Computed values

- TaSr₂LiN₃F (space group Pbca): DFT-HSE06 calculated bandgap 4.10 eV
- Au₃Pd₆H (space group Pmmn), (021) slab: DFT-r2SCAN E_surf 1.29 J/m^2